First-principles data

Crystal  Symmetry  Case  Theory  Remark  Result
orthorhombic BaSrPb2Sb2O  Imm2  -  HSE06  doubtful: the cell and its end members may not have kept one structure  BaSr3Sb2O–BaPb3Sb2O mixing energy (I4mm endmembers as reference) -35.06 meV atom⁻¹
L12 CrNi3  Pm-3m  -1% uniaxial strain along [001]  r²SCAN  -  volume 11.0 Å³/atom
cubic Nb3Sb  Pm-3n  -  rSCAN  -  density of states N(E) averaged over approximately EF ± 0.2 eV 0.488 states/eV per atom
monoclinic Cs4SiGeS6  Cm  -  r²SCAN  -  frequency of the highest optical mode at Γ in the computed cell 580.5 cm⁻¹; Cs2SiS3–Cs2GeS3 mixing energy (C2/m endmembers as reference) 0.742 meV atom⁻¹
tetragonal TlNaCdSnS4  I-4  -  PET-OMAD-S (machine-learned potential)  -  elastic constant C11 63.67 GPa; elastic constant C12 33.10 GPa; elastic constant C13 21.29 GPa; elastic constant C33 21.56 GPa; elastic constant C44 9.72 GPa
monoclinic TaMo2CN2  Cm  -  r²SCAN  -  density of states N(E) averaged over approximately EF ± 0.2 eV 0.289 states/eV per atom; intraband plasma frequency ωp (isotropic average) 3.870 eV; product of resistivity and electron mean free path, averaged over directions 15.78 10⁻¹⁶ Ω m²
cubic Rh7Al  Fm-3m  -  PET-OMat-S (machine-learned potential)  -  enthalpy of formation -0.27 eV per atom
Ca2PtNiGe2  P-4m2  -  r²SCAN+rVV10  -  volume 19.9 Å³/atom
trigonal In4Al2PSb5  P3m1  -1.5% biaxial strain in the (0001) plane  PET-OMat-S (machine-learned potential)  -  volume 31.9 Å³/atom
rhombohedral barium digermanide (BaGe2)  R-3m  -  HSEsol  -  density of states N(E) averaged over approximately EF ± 0.2 eV 0.150 states/eV per atom
cubic K2TaBiO6  Fm-3m  -  LAK  -  computed lowest direct band-gap energy E_dir 1.241 eV
monoclinic AgSb3O6  P2/m  -  LDA  -  volume 14.3 Å³/atom